- intermediate in the gas-phase formation of WBr₄Cl and Al(CH₃)₂Br from WBr₅ and Al(CH₃)₂Cl via ligand exchange, doublet, before the old bond breaks but after the new one forms: ωB97X-D3(BJ) r(W–Br) of the scissile bond 2.64 Å, Mayer bond order of the W–Br bond broken in the reaction 0.60, r(Al–Cl) of the scissile bond 2.30 Å, Mayer bond order of the Al–Cl bond broken in the reaction 0.61, distance between the W and Cl atoms that become bonded in the reaction 2.51 Å, tungsten-chlorine bond order from Mayer analysis for the bond that the reaction forms 0.57